When Sr₂GaTaO₆ (strontium gallium tantalate) in Fm3̄m (ε_biax = +1% in the (110) plane) is calculated with RPBE, the calculated band gap is 3.96 eV. When ScB5N6 in P-6m2 is calculated with DFT (PBE), the density of states N(E) averaged over approximately E_F ± 0.4 eV is 0.114 states/eV per atom. We ran DFT (PBEsol) on bcc iron (uniaxially strained by +2.25% along [110], zero transverse strain) (remark: doubtful) and found that its energy difference ΔE with respect to the unstrained lattice is 5.196 meV atom⁻¹. We ran mBJ on SrPbHf₂O₆ in P4/nbm (remark: doubtful) and found that its conduction-band effective mass is 0.80 mₑ. When Be₂ZnF₆ in C222 (ε_biax = +0.8% in the (001) plane) is calculated with DFT (PBEsol), the harmonic mean of the directional hole effective masses is 3.728 mₑ, the energy difference ΔE with respect to the unstrained lattice is 0.225 meV atom⁻¹ and the average in-plane stress (σ_xx + σ_yy)/2 (tensile > 0) is 0.373 GPa. When MnFe₃N in P4/mmm (under +2.25% shear between [001] and [110]) is calculated with DFT (PBEsol), the net spin moment is 1.67 μB per atom. When TiNbGa₂ in Pmmm is calculated with DFT-LDA, the cell volume per atom is 15.1 A^3/atom. When Ta₂AuAg in Pmmm is calculated with DFT (r2SCAN), the density of states N(E) averaged over approximately E_F ± 0.2 eV is 0.683 states/eV per atom and the ⟨v_F⟩ is 5.265 10⁵ m/s.